Simulation summary

HZO in Pc, C substituting for O complexed with H in an interstitial position (C_O–H_i), 2Hf+2Zr-coordinated O site (mean 2.19 Å), net spin polarization 1 μB in the 0 charge state and 0 μB in the -1 charge state, 0 state taken in its metastable configuration
functional: DD-r2SCAN
remark: one charge is never the lowest (negative U); the host also self-traps holes; such barriers missed their lab check, and real ones can be far lower
Marcus barrier for hole capture in charge state -1: 0.77 eV

Ru(cod)(CO)3 adsorbed on Ru(0001) precovered with 1.3 cod per nm², 1.59 nm² cell, cod: 1,5-cyclooctadiene
functional: optB88-vdW//rev-vdW-DF2
remark: the same calculation in rev-vdW-DF2 missed its lab check on clean surfaces; an adsorbed state may be short-lived
binding energy to the surface (negative if bound): -4.02 eV

α-cristobalite SiO2(101) with 4.9 single silanols per nm², band of the Si-O stretch of OH bonded to Si (mixed with the bend of OH bonded to Si; motion of the slab's own bonds; the 3rd highest in wavenumber of 3 such; one mode per cell) at the reacting site after the step O-H* + SiPh(OMe)3 → O-SiPh(OMe)2* + MeOH, 1.6 nm² cell
functional: rev-vdW-DF2
remark: such values missed their lab check in r2SCAN+rVV10; the product may have lower forms
band position (harmonic approximation): 877 1/cm

P63mc 4H-SiC with 1.56% substitution of C by Cd (7.6×10²⁰ cm⁻³), ordered array of neutral impurities on hexagonal (h) sites, 4 nearest-neighbor Si, pure host's r2SCAN lattice, local symmetry 3m, spin-orbit coupling neglected
functional: LAK on r2SCAN geometries
remark: not checked against measurements
computed average majority-spin Cd p-level energy in the gap above the valence-band edge: 1.68 eV
computed lower band edge of the majority-spin Cd p defect band within the gap, above EV: 1.43 eV
computed upper edge of the majority-spin Cd p in-gap level relative to the VBM: 1.91 eV
electron filling of the majority-spin cadmium p level in the bandgap: 100 %
fraction of the majority-spin Cd p in-gap state localized on Cd: 30 %

amorphous In2O3, In atom (bonded to 6 O; 3.85 Å from the defect) at an O vacancy with one H 2.1 Å away (charge -1; as H on metal; the missing O was bonded to 3 In; the metals nearest to the vacant site are In at 1.6 Å, In at 1.8 Å, In at 2.1 Å, In at 3.6 Å and In at 3.8 Å)
functional: DFT (r2SCAN)
remark: not checked against measurements; a learned potential made the glass; it may ionize in a larger cell; metals trap two of the electrons, and in HSE06 such forms are almost never as stable as charge +1; without the cell's charged background, about 0.2 eV higher per unit of positive charge; with the core hole its sign may differ
initial-state ΔBE(In 1s) vs. the In mean in the defect-free film: -0.52 eV
In 1s binding energy shift without final-state effects, relative to the same atom in the absence of the defect: -0.06 eV

C in Fd-3m, Sn on C's site next to a vacancy of C, net spin 2 μB at charge 0 and 1 μB at charge -1
functional: DD-r2SCAN
remark: such values missed their lab check
spectral width of the emission at T = 0 K (e⁻ capture, initial q = 0): 0.16 eV
spectral width of the emission at T = 0 K (h⁺ capture, initial q = -1): 0.16 eV

MgZn3Se4 in P-43m, B on Zn's site, an ordered alloy, in the growth that favours it most, with chemical potentials relative to the elements of -0.17 eV for B and -1.4 eV for Zn
functional: r2SCAN with HSE06 band edges
remark: not checked against measurements
E_form at the VBM (q = +1): 0.05 eV
E_form at the VBM (q = -1): 5.24 eV
E_form at the VBM (q = -2): 8.74 eV
energy of defect formation with the Fermi level at the gap centre: 1.37 eV

a Ga vacancy near the interface of SiO2 on the polar faces of GaN, 1.2 Å into the GaN from interface 2, the N face, (000-1), of GaN against SiO2, at a site bonded to 4 N, Fermi level at the VBM of GaN, against α-Ga
functional: HISS
remark: one site in one model; the defect moves or rebonds away from this site; a hybrid's energy for a metal is a doubtful reference; not checked against measurements
formation energy of the -1 charge state: 8.59 eV
formation energy of the -2 charge state: 10.75 eV

gaseous PtMe2(PMe3), name: dimethyl(trimethylphosphine)platinum
functional: binary-encounter-Bethe (BEB) theory on Hartree-Fock orbitals with an ωB97M-V threshold
remark: not checked against measurements
maximum total ionisation cross section by electron impact: 25.2 Å²
electron impact energy at maximum σ_ion: 72 eV

monoclinic zirconium dioxide in P21/c, F substituting for O complexed with Ga substituting for Zr (F_O–Ga_Zr), charge -1, spin 1/2, on the O site with 3 Zr at a mean 2.09 Å, about C1 symmetry, nucleus: Ga with 3 O at 1.92 to 2.07 Å, part of the defect and with the most spin
functional: r2SCAN on HSE06 geometries
remark: this charge is never the stable one; the isotropic part lacks core polarization; in a test radical the isotropic part was over 25% off the all-electron value
isotropic hyperfine parameter a(⁶⁹Ga): 7312 MHz
Ga-69 dipolar hyperfine constant A_dip (A∥ = A_iso + 2A_dip): 41.7 MHz

gaseous Ru(PhEt)(cod), name: (1,5-cyclooctadiene)(ethylbenzene)ruthenium
functional: binary-encounter-Bethe (BEB) theory on G0W0 levels//ωB97X-D3(BJ)
remark: not checked against measurements
electron-impact TICS at 8 eV: 0.743 Å²
electron-impact TICS at 10 eV: 2.85 Å²
electron-impact TICS at 12 eV: 5.70 Å²
electron-impact TICS at 15 eV: 11.9 Å²
electron-impact TICS at 20 eV: 23.0 Å²
electron-impact TICS at 30 eV: 38.5 Å²

SiHI2 adsorbed on Si-terminated CoSi2(111) precovered with 1.8 PF3 per nm², 1.12 nm² cell
functional: rev-vdW-DF2
d_min(Si–Co), adsorbate Si to surface Co: 2.29 Å
shortest bond from adsorbate Si to surface Si: 2.83 Å
d_I–Si of the adsorbed species: 2.54 Å
d_Si–H of the adsorbed species: 1.50 Å